We ran r²SCAN on Sc(HPO4)(H2PO4)·H2O (P21/c) and found that its O 2p orbital occupancy per atom is 5.0 and its centre of gravity of the occupied O 2p states with respect to the top of the valence band is -3.02 eV.

When Ra2PBr (R-3m) is calculated with HSE, the theoretical Eg is 1.9 eV.

When Y2Pt5Zn5 (Pmmm) is calculated with r²SCAN, the average Y Bader charge is 1.82 e, the average Pt Bader charge is -1.00 e and the average Zn Bader charge is 0.28 e.

When Sn2PdTi6 (P-62m) is calculated with r²SCAN, the plasma frequency is 2.01 eV, the √⟨v_F²⟩ is 2.02 ×10⁵ m/s, the ρλ is 28.3 ×10⁻¹⁶ Ω m², the minimum plasma frequency is 1.10 eV, the plasma frequency along the direction where it is highest is 3.11 eV and the electrical resistivity times electron mean free path (ρ·λ) for transport along the best axis is 12.8 ×10⁻¹⁶ Ω m².

We ran r2SCAN+rVV10 on C12H9ClMnN8 (P-1) and found that its volume is 11 Å3/atom.

When ordered CaMg0.5Zn1.5Al2 (P-4m2) is calculated with r²SCAN, the G is 33.3 GPa, the E is 84.2 GPa, the Poisson ratio (ν) is 0.26, the ρ_calc is 3.37 g/cm³, the inverse volume compressibility is 59.6 GPa and the universal anisotropy index (5G_V/GR + KV/KR − 6) is 0.99.

When Fe4NdB4 (P42/n) is calculated with r²SCAN, the stiffness matrix element C16 is 8.3 GPa.

We ran r²SCAN on SiO2 (I4/mcm) and found that its principal component of the electric field gradient at the silicon site is -0.48 ×10²¹ V/m² and its (Vxx − Vyy)/Vzz at the Si site is 0.82.